DFT results

atomic Ir adsorbed on Ir(111) precovered with 9.7 O per nm², 1.03 nm² cell | rev-vdW-DF2 (remark: the layer rearranges into a higher form than its reference, and a lower one may exist; the search may have missed a lower arrangement of the layer) | shortest bond from adsorbate Ir to surface Ir 2.53 angstrom